DFT results

Nb2CN (Imm2), O_N, sublattice concentration 1/8; r2SCAN; electronic density of states near the Fermi level (within about 0.4 eV): 0.446 states/eV per atom
SnSi5Ge3C3 (Pm); GFN1-xTB (tight binding); electronic density of states near the Fermi level (within about 0.4 eV): 0.086 states/eV per atom; Hill-averaged shear modulus GH: 46.41 GPa; E_Hill: 121.2 GPa; highest zone-center phonon frequency of the computed cell: 715.7 cm^-1
IrRhNiAl3 (P4mm); LDA (remark: doubtful: the average over energy may be far from the value at the Fermi level itself, and can even change the other way); electronic density of states near the Fermi level (within about 0.4 eV): 0.384 states/eV per atom
Si5C2Ge3 (Cm), Sn_Ge (site 2 of 3), sublattice concentration 1/9; LDA; electronic density of states near the Fermi level (within about 0.4 eV): 0.106 states/eV per atom
WMoN2 (P3m1); AM05; electronic density of states near the Fermi level (within about 0.4 eV): 0.375 states/eV per atom
Co3Ni4Cu (P3m1), Pd_Ni (site 4 of 4), dopant: Pd, 25%; PBE; electronic density of states near the Fermi level (within about 0.4 eV): 1.082 states/eV per atom; spin polarization ratio near the Fermi energy: -67.46 %; cell spin magnetic moment: 7.415 Bohr magnetons; maximum site-projected spin moment: 1.870 Bohr magnetons
NbMo3S8 (Pmm2), neutral V_S (site 4 of 4), 24 atoms per supercell; GFN1-xTB (tight binding) (remark: doubtful: it relaxed to a cell whose proportions differ from the given one's by over 8%); electronic density of states near the Fermi level (within about 0.4 eV): 0.414 states/eV per atom
MnFe5 (P-3m1), Cr substituting for Fe (next to 6 Fe and 2 Mn), 20% Cr; LDA (remark: doubtful); electronic density of states near the Fermi level (within about 0.4 eV): 1.113 states/eV per atom; spin polarization ratio near the Fermi energy: 7.43 %; cell spin magnetic moment: 8.233 Bohr magnetons; maximum site-projected spin moment: 1.969 Bohr magnetons